DFT results

DFT-PBEsol predicts that a neutral O vacancy (next to 2 Ge and 2 Mg) in MgGeO3 (R32) (40-atom cell, from the pure elements) has a ΔEf of 5.37 eV.